Computed values

| Crystal | Space group | Method | Remark | Mixing energy relative to KNbO₃ and NaNbO₃ in the R3m structure [meV atom⁻¹] |
|---|---|---|---|---|
| K2NaNb3O9 | P3m1 | AM05 | doubtful: it includes the strain energy of another functional's geometry | 1.628 |